First-principles data

With rev-vdW-DF2, we obtain for Sc2PbBr4Cl4 (space group No. 3) an enthalpy of formation of -1.75 eV atom⁻¹. Calculations on YHS (space group No. 187) (temperature: 300, bands: hse06, carriers: holes, doping: 19) with r2SCAN's bands fitted to HSE06's (with spin-orbit coupling) yield a SOC-included HSE06 gap of the input bands of 2.47 eV. With r2SCAN meta-GGA, we obtain for SrNi2Ge (space group Cmcm) a width of the hyperbolic energy window of 0.37 eV, a metric chroma (C*) of 7, a CIE 1976 lightness (L*) of 78, an a* of -1, a b* (yellowness/blueness) of 7 and a lowest plasma energy E_p over electric-field directions of 1.02 eV. Calculations on SnTiSb (space group No. 70) with r2SCAN meta-GGA yield an enthalpy of formation of -0.33 eV atom⁻¹. With r2SCAN, of the electrons alone, at long wavelengths, we obtain for anti-K2NiF4-type Ca4P2O a Δn of 0.087 and a RI of 2.550. With DFT (PBEsol), we obtain for TlBa3N (space group No. 194) a theoretical density of 6.15 g/cm3 and a DOS at the Fermi level of 0.88 per eV per atom. Calculations on LiPd2Ga3 (space group P-3m1) with DFT (PBEsol) yield a fully quasi-harmonic average linear thermal expansivity at 300 K using the PBEsol functional of 21.5 10⁻⁶/K, a fraction of the positive thermal expansion canceled by negative-Grüneisen modes at 300 K (PBEsol) of 0.0 % and a 0 K bulk modulus × (average linear CTE at 300 K)² from PBEsol of 39.1 J/(m³ K²). With strained cells' stresses (PBEsol), we obtain for AgSmSe2 (space group No. 156) (temperature: 300, carriers: holes, doping: 19) a longitudinal (P-wave) modulus fed into AMSET of 82 GPa. Calculations on AuCdSeCl (space group No. 12) with HSE06 hybrid DFT yield a calculated E_g of 1.55 eV. With DFT (PBEsol), we obtain for NbHfN2 (space group No. 194) an electron-phonon resistivity at 300 K of 45.4 μΩ-cm. When HgWO4 (C2/c) is measured, the formation enthalpy is -937 kJ/mol (298 K). Calculations on HgWO4 (space group C2/c) with r2SCAN+D4 yield an enthalpy of formation of -1.73 eV atom⁻¹. Calculations on Dion–Jacobson layered perovskite Nb2BiCsO7 with HSE06 hybrid DFT yield a calculated min. direct gap of 4.11 eV, a calculated band gap in the presence of spin-orbit coupling of 4.00 eV, a theoretical density of 6.15 g/cm3 and a ΔE vs. competing phases of 0 meV/atom. Calculations on TcLaN3 (space group No. 221) with r2SCAN+rVV10 yield an enthalpy of formation of -0.83 eV atom⁻¹. With r2SCAN meta-GGA, we obtain for Ti2LiN3 (space group No. 71) an optical dielectric constant of 13.23, a minimum optical phonon frequency at q = 0 of 136 cm⁻¹, an ω_max(Γ) with LO–TO splitting of 731 cm⁻¹ and an average frequency ω_avg of the polar lattice vibrations of 156 cm⁻¹. With r2SCAN meta-GGA, we obtain for ReAl2N4 (space group No. 227) an enthalpy of formation of -0.72 eV atom⁻¹. With r2SCAN+rVV10, we obtain for HfHCl (space group No. 166) a LSPR quality factor −ε′/ε″ (λ = 633 nm) of 0.00, a reflectance (633 nm) of 43 %, a T_vis (daylight, 10 nm thick film) of 47 % and a polarization-dependent reflectance difference (633 nm) of 30 points.